With r2SCAN, we obtain for YAgSi (yttrium silver silicide) (No. 189) a formation energy of -0.64 eV/atom.
With r2SCAN, we obtain for MoSi2-type Al<sub>2</sub>Fe (No. 139) a formation energy of -0.26 eV/atom. When Al2Fe (P-1) is measured, the formation enthalpy is -81.46 kJ/mol (298 K).
With r2SCAN, we obtain for Ca<sub>3</sub>AlSb<sub>3</sub> (calcium aluminum antimonide) (No. 62) a formation energy of -1.02 eV/atom.
Calculations on RbRh<sub>2</sub>As<sub>2</sub> (rubidium rhodium arsenide) (No. 139) with r2SCAN yield a formation energy of -0.71 eV/atom.
Calculations on intermetallic ScPd<sub>3</sub>Sn (No. 62) with r2SCAN yield a formation energy of -0.81 eV/atom.
Calculations on V<sub>12</sub>O<sub>29</sub> (vanadium oxide) (No. 12) with r2SCAN yield a formation energy of -2.48 eV/atom.
Calculations on Ca<sub>2</sub>Hf<sub>7</sub>O<sub>16</sub> (calcium hafnium oxide) (No. 148) with PBE0 yield a formation energy of -3.58 eV/atom.
With r2SCAN, we obtain for BiBaBS<sub>4</sub> (No. 12) a formation energy of -1.11 eV/atom.
Calculations on half-Heusler CoVGe with r2SCAN yield a formation energy of -0.38 eV/atom.
With r2SCAN, we obtain for Cu2HgO4 (I41/a) a formation energy of -0.56 eV/atom.
With r2SCAN, we obtain for Fe<sub>13</sub>Ge<sub>2</sub> (iron germanide) (No. 12) a formation energy of -0.05 eV/atom.
With r2SCAN, we obtain for orthorhombic dysprosium iron cobalt boride (DyFe2Co2B) (Cmm2, No. 35) a formation energy of -0.25 eV/atom.
With r2SCAN, we obtain for vacancy-ordered double perovskite SnRb<sub>2</sub>Cl<sub>6</sub> a formation energy of -1.76 eV/atom. In experiments on SnRb2Cl6 (Fm-3m), the formation enthalpy is -1529 kJ/mol (single crystal, 298 K).
Calculations on BiScSe3 (Pnma) with r²SCAN+rVV10 yield a formation energy of -1.19 eV/atom.
Calculations on ZnAs (Pbca) with r2SCAN yield a formation energy of -0.20 eV/atom.
Calculations on Al2TeS2 (I41md) with r²SCAN+rVV10 yield a formation energy of -1.03 eV/atom.